Simulation summary

Al3NPAs (Imm2) | PBEsol | aggregate shear-wave velocity V_S 3.932 km/s | Debye temperature from elastic constants 507.6 K
Al8Sb5As3 (R3) | PBEsol | aggregate shear-wave velocity V_S 2.716 km/s | Debye temperature from elastic constants 310.6 K
CsKLi2ZrSe4 (P2) | PET-OMAD-S (machine-learned potential) | aggregate shear-wave velocity V_S 1.525 km/s | Debye temperature from elastic constants 163.0 K
CsHSe (Ama2) | PBEsol | aggregate shear-wave velocity V_S 1.144 km/s | Debye temperature from elastic constants 120.6 K